We ran HSE06 on SrNa2SeS in C2/m and found that its calculated band gap is 3.64 eV.
We ran HSE06 on the (100) surface of NiCu2Si in I-4m2 (7.2 Å film) and found that its calculated band gap is 0.00 eV.
We ran HSE06 on hexagonal MnCuGa(10-10) surface in P-62m (20.1 Å thin film) and found that its calculated band gap is 0.00 eV.
When Mg5AgIn4 in P4/mmm is calculated with HSEsol, the calculated band gap is 0.00 eV.
When the (100) surface of MgHgSe2 in Pna21 (7.4 Å film) is calculated with TM, the calculated band gap is 1.71 eV.
We ran HSE06+D3 on monoclinic TiCl₂ in Cm and found that its calculated band gap is 1.34 eV.
We ran HSE06 on a thin (10-10)-oriented layer of CaSn₂ (~12 Å thick, outermost Sn replaced by Ge) and found that its calculated band gap is 0.00 eV.
We ran GAM on tetragonal Nb₈Ru in I4/mmm and found that its calculated band gap is 0.00 eV.
When hexagonal La₃AgAl₃Ge₂(10-10) surface in P-62m (18.9 Å thin film) is calculated with HSE03, the calculated band gap is 0.00 eV.
We ran HSE06 on cubic FeCoAl₂ in Fm-3m and found that its calculated band gap is 0.00 eV.
We ran vdW-DF-cx on hexagonal YH3O3 in P63/m and found that its calculated band gap is 3.86 eV.
We ran sX-LDA on trigonal Li₂BaCaP₂ in P-3m1 and found that its calculated band gap is 0.96 eV.
When triclinic Cu₄P₄As₇N in P1 is calculated with HSE06, the calculated band gap is 0.48 eV.
When monoclinic Tl₂Ga₂S₃Te in Pm is calculated with mTASK, the calculated band gap is 0.61 eV.
When a (100) film of La3PtTe2 (about 9 Å thick (on the ordered crystal's own axes), with S for the outermost Te) is calculated with HSE06, the calculated band gap is 0.00 eV.
We ran N12-SX on the (11-20) surface of CuInS2 in R3m (9.7 Å film) and found that its calculated band gap is 0.99 eV. As measured, bulk CuInS2 (chalcopyrite, I-42d) has a band gap of 1.53 eV.
When a 2D sheet of monoclinic Hf₃ZrS₂Se₆ in Pm (2L) is calculated with mTASK, the calculated band gap is 1.48 eV.
We ran TASK on cubic MgAgP(110) surface in F-43m (8.6 Å thin film) and found that its calculated band gap is 1.19 eV.
When tetragonal Ti₂TaFe(110) surface in P4/mmm (12.6 Å thin film) is calculated with r²SCAN, the calculated band gap is 0.00 eV.
We ran r²SCAN on the (110) surface of Sc5Co4Cu in P4/mmm (6.5 Å film) and found that its calculated band gap is 0.00 eV.
When a thin (10-10)-oriented layer of Mg₅Bi (film thickness ca. 8 Å, Miller–Bravais indices {11-20} in the hexagonal parent, Cd substitution at the outermost Mg positions) is calculated with LDA, the calculated band gap is 0.00 eV.
We ran GGA-PBEsol on CaPtNiGe2 in F222 and found that its calculated band gap is 0.00 eV.
When monoclinic Ir₃Cu₄Al₃(100) surface in P2/m (16.9 Å thin film) is calculated with HSE06, the calculated band gap is 0.00 eV.
We ran r²SCAN on monoclinic Li₅AgV₂S₆Se₂ in Cm and found that its calculated band gap is 1.60 eV.
We ran HSE06 on the (11-20) surface of BeCd2ZnS4 in R3m (3.8 Å film) and found that its calculated band gap is 3.71 eV.
When the (110) surface of FeSi2 in P4/mmm (9.5 Å film) is calculated with HISS, the calculated band gap is 0.00 eV. Measurements on bulk FeSi2 (β, Cmce) find a band gap of 0.85 eV (direct).
We ran DD-r²SCANH on monoclinic NaLi₃C₄N₄ in Pm and found that its calculated band gap is 10.68 eV.
We ran optB88-vdW on rhombohedral HfZr₂S₆ in R-3 and found that its calculated band gap is 1.06 eV.
We ran HSE06+D3 on a 2D sheet of trigonal Mg₂Ga₂S₅ in P-3m1 (1-layer slab) and found that its calculated band gap is 2.57 eV.
When a 2D sheet of orthorhombic SrThBr₆ in Pmma (1-layer slab) is calculated with HISS, the calculated band gap is 4.30 eV.
When the (11-20) surface of LaFe in R-3m (5.9 Å film) is calculated with HSEsol, the calculated band gap is 0.00 eV.
When hexagonal Ti₄GaAlN₂(11-20) surface in P-6m2 (4.5 Å thin film) is calculated with HSE06, the calculated band gap is 0.00 eV.